DFT results

LDA against the same mixture relaxed again predicts that cubic Ca₃ZnO₄ (calcium zinc oxide) (I-43m) (compare: mixture) has an energy above the competing phase assemblage in the local-density approximation of 68 meV/atom.
LDA against the same mixture relaxed again predicts that orthorhombic CuNbSe₂ (copper niobium selenide) (Pnnm) (compare: mixture) has an energy above the competing phase assemblage in the local-density approximation of 38 meV/atom.
LDA against the same mixture relaxed again gives cubic TaRu₃C (tantalum ruthenium carbide) (Pm-3m) (compare: mixture) an energy above the competing phase assemblage in the local-density approximation of 193 meV/atom.
LDA against the same mixture relaxed again gives trigonal Ta₃In₂C₂ (tantalum indium carbide) (P-3m1) (compare: mixture) an energy above the competing phase assemblage in the local-density approximation of 16 meV/atom.
LDA against the same mixture relaxed again gives cubic Hf₄Pd₇Zn₄ intermetallic (P-43m) (compare: mixture) an energy above the competing phase assemblage in the local-density approximation of 98 meV/atom.
LDA against the same mixture relaxed again gives rhombohedral Y₃Si₂ (yttrium silicide) (R-3) (compare: mixture) an energy above the competing phase assemblage in the local-density approximation of 67 meV/atom.
LDA against the same mixture relaxed again gives cubic NbPtAl intermetallic (F-43m) (compare: mixture) an energy above the competing phase assemblage in the local-density approximation of 86 meV/atom.
LDA against the same mixture relaxed again predicts that hexagonal Ta₄CN₃ (P6₃/mmc) (compare: mixture) has an energy above the competing phase assemblage in the local-density approximation of 24 meV/atom.
LDA against the same mixture relaxed again predicts that AgNiAlBr6 (R3) (compare: mixture) has an energy above the competing phase assemblage in the local-density approximation of 4 meV/atom.
LDA against the same mixture relaxed again predicts that PbAl4O7 (C2/c) (compare: mixture) has an energy above the competing phase assemblage in the local-density approximation of 90 meV/atom.
LDA against the same mixture relaxed again predicts that monoclinic CaHf₇S₁₂ (calcium hafnium sulfide) (C2/m) (compare: mixture) has an energy above the competing phase assemblage in the local-density approximation of 18 meV/atom.
LDA against the same mixture relaxed again gives orthorhombic Ba₃Cu₄Si₂ (barium copper silicide) (Cmmm) (compare: mixture) an energy above the competing phase assemblage in the local-density approximation of 132 meV/atom.
LDA against the same mixture relaxed again predicts that tetragonal BaIrSi₃ (barium iridium silicide) (I4mm) (compare: mixture) has an energy above the competing phase assemblage in the local-density approximation of -31 meV/atom.
LDA against the same mixture predicts that Pt5Ga3 (Cmmm) (compare: mixture) has an energy above the competing phase assemblage in the local-density approximation of 4 meV/atom.
LDA against the same mixture gives hexagonal Sc₆FePd₂ intermetallic (P-62m) (compare: mixture) an energy above the competing phase assemblage in the local-density approximation of 43 meV/atom.
LDA against the same mixture relaxed again predicts that monoclinic SnTa₄Hf₂Sc₄C₈ (P2/m) (compare: mixture) has an energy above the competing phase assemblage in the local-density approximation of 58 meV/atom.
LDA against the same mixture relaxed again gives rhombohedral Zr₉Sn₃C₈ (zirconium tin carbide) (R-3m) (compare: mixture) an energy above the competing phase assemblage in the local-density approximation of 79 meV/atom.
LDA against the same mixture relaxed again predicts that tetragonal Sc₂Y₂SrSi₂S (P4/nmm) (compare: mixture) has an energy above the competing phase assemblage in the local-density approximation of 20 meV/atom.
LDA against the same mixture relaxed again gives tetragonal La₂MgSi₂ (lanthanum magnesium silicide) (P4/mbm) (compare: mixture) an energy above the competing phase assemblage in the local-density approximation of -45 meV/atom.
LDA against the same mixture relaxed again gives tetragonal TaNi intermetallic (P4/nmm) (compare: mixture) an energy above the competing phase assemblage in the local-density approximation of 57 meV/atom.
LDA against the same mixture relaxed again gives triclinic TcTe₇S₄O₂₇F (P1) (compare: mixture) an energy above the competing phase assemblage in the local-density approximation of 77 meV/atom.
LDA against the same mixture relaxed again predicts that full-Heusler Fe2TiGe (Fm-3m) (compare: mixture) has an energy above the competing phase assemblage in the local-density approximation of -123 meV/atom.
LDA against the same mixture relaxed again predicts that triclinic Zr₁₆Hf₄O₃₇S (P1) (compare: mixture) has an energy above the competing phase assemblage in the local-density approximation of 100 meV/atom.
LDA against the same mixture relaxed again gives hexagonal K₂B₃C₁₃ (P6/mmm) (compare: mixture) an energy above the competing phase assemblage in the local-density approximation of 52 meV/atom.
LDA against the same mixture relaxed again gives PdPtIn2 (Fm-3m) (compare: mixture) an energy above the competing phase assemblage in the local-density approximation of 44 meV/atom.
LDA against the same mixture relaxed again predicts that trigonal Ga₂AlSe₃ (gallium aluminum selenide) (P-31m) (compare: mixture) has an energy above the competing phase assemblage in the local-density approximation of 49 meV/atom.
LDA against the same mixture relaxed again predicts that hexagonal TiW₄C₅ (titanium tungsten carbide) (P6₃/mmc) (compare: mixture) has an energy above the competing phase assemblage in the local-density approximation of -5 meV/atom.
LDA against the same mixture relaxed again predicts that rhombohedral LuScO₂ (lutetium scandium oxide) (R-3m) (compare: mixture) has an energy above the competing phase assemblage in the local-density approximation of 54 meV/atom.
LDA against the same mixture relaxed again predicts that monoclinic BeK₂SiS₄ (P2/c) (compare: mixture) has an energy above the competing phase assemblage in the local-density approximation of 18 meV/atom.
LDA against the same mixture relaxed again predicts that orthorhombic ZrNiSb (zirconium nickel antimonide) (Pnma) (compare: mixture) has an energy above the competing phase assemblage in the local-density approximation of 1 meV/atom.
LDA against the same mixture relaxed again gives orthorhombic Y₂Zn intermetallic (Pnma) (compare: mixture) an energy above the competing phase assemblage in the local-density approximation of -19 meV/atom.
LDA against the same mixture relaxed again gives Ta20N19 (R-3m) (compare: mixture) an energy above the competing phase assemblage in the local-density approximation of 23 meV/atom.